Calculated properties

Task: estimate the r²SCAN+rVV10 result for tetragonal Li2MoTe4 (No. 121).
Answer: ΔH_f -0.4 eV/atom

Task: estimate the MS-B86bl result for Ti3SiO (Pm-3m).
Answer: volume 13 Å3/atom